We ran r²SCAN+rVV10 on bis(ethylcyclopentadienyl)ruthenium adsorbed on a full inhibitor layer of imidazole (bound by imidazole → C3H3N2* + ½ H2; 4.4 per nm²), less one molecule per cell, on pristine Ru(0001) (A = 1.57 nm² per cell) and found that its nearest-neighbour distance from the molecule's H to surface Ru is 2.37 Å, its height of the precursor Ru atom above the topmost heavy atom of the undisturbed layer is 0.8 Å and its Bader net charge of the adsorbate is 0.09 e.